Simulation summary

Compound & System & Method & Remark & Partial charge of the reacting O atom at the transition state from Bader analysis [e] & Partial charge of the reacting H atom at the transition state from Bader analysis [e] & Partial charge of the reacting Al atom at the transition state from Bader analysis [e] & Partial charge of the reacting C atom at the transition state from Bader analysis [e] \\
\hline
methylated amorphous SiO2 (a model of SiOCH), with 2.8 Si-CH3 and 1.4 OH per nm² & reaction O-H* + AlMe2(OiPr) → O-AlMe(OiPr)* + CH4 (AlMe2(OiPr) = isopropoxodimethylaluminium), 1.45 nm² cell & r²SCAN+rVV10 & one patch of a glass that a learned potential made; the slab may have a lower form & -1.57 & 0.54 & 2.48 & -0.69 \\